Within BEEF-vdW, AuSn₂ (space group Pnnm, No. 58) (remark: doubtful: it relaxed to a cell whose proportions differ from the given one's by over 8%) is found to have a softest optical mode frequency at q = 0 (negative if unstable) of 37.31 cm⁻¹.

1T-VS₂ (+2.4% uniaxial deformation along [112̄0], cell otherwise fixed) was studied in r²SCAN+D3(BJ), where its softest optical mode frequency at q = 0 (negative if unstable) equals 92.68 cm⁻¹.